compound & symmetry & functional & computed E$_{gap}$ [eV] \\
\hline
Cs$_{2}$Mg$_{25}$Te$_{26}$ & P$\bar{4}$m2 & DFT-HSE06 & 2.4 \\
AlGe$_{2}$Hf$_{3}$LaO$_{18}$Sr$_{5}$ & P3 & DFT-r2SCAN & 4.9 \\